Computed values

According to HSE06, ilmenite-type GeMgO$_3$ (R-3, no. 148) (+3% (10-10) biaxial strain, out-of-plane dimension fixed) has a lowest optical phonon at the zone centre (negative if imaginary) of 184.6 cm⁻¹.
At the PBEsol level, Mo$_2$VZr$_2$ (R-3m, no. 166) shows a lowest optical phonon at the zone centre (negative if imaginary) of 150.2 cm⁻¹.
At the rVV10 level, BrCl$_2$NbO (C2/m, no. 12) (pressure: 4 GPa) shows a lowest optical phonon at the zone centre (negative if imaginary) of -54.86 cm⁻¹.
At the r²SCAN level, ordered Ba$_{0.5}$Ca$_{0.5}$Se (P6$_3$/mmc, no. 194) shows a lowest optical phonon at the zone centre (negative if imaginary) of 52.86 cm⁻¹, a mean electronic relative permittivity of 5.035, a long-wavelength refractive index (mean over directions) of 2.244 and a birefringence (extraordinary less ordinary index) of 0.093.
At the PBEsol level, ZrTi2W (P4/mmm) shows a lowest optical phonon at the zone centre (negative if imaginary) of 89.59 cm⁻¹.
According to PBEsol, Zr5Co4Cu (P4/mmm) has a lowest optical phonon at the zone centre (negative if imaginary) of 37.55 cm⁻¹.
According to HSE06+D3, BaO$_6$SSe (R3, no. 146) (biaxially strained by -0.8% in the (0001) plane) has a lowest optical phonon at the zone centre (negative if imaginary) of 53.20 cm⁻¹.
At the PET-OMAD-S (machine-learned potential) level, InGa3N3As (P3m1) (on the lattice of InAl3N3As) shows a lowest optical phonon at the zone centre (negative if imaginary) of 53.16 cm⁻¹.